Simulation summary

Within r2SCAN, a neutral vacancy on the Zn sublattice in SrMg2Zn2In2 (R-3m) (49-atom simulation cell) is found to have a density of states within about 0.4 eV of the Fermi level of 0.296 states/eV per atom.

In9GaSnPb (Pmm2) was studied in mBEEF (remark: doubtful: the k-mesh, or the interpolation on it, may be too coarse), where its density of states within about 0.4 eV of the Fermi level equals 0.389 states/eV per atom.